Calculated properties

Within DFT-HSE06, Hf2ZrTiGe4O16 (Pmm2) is found to have a mixing energy relative to HfTiGe2O8 and HfZrGe2O8 in the Imm2 structure of 5.916 meV atom⁻¹.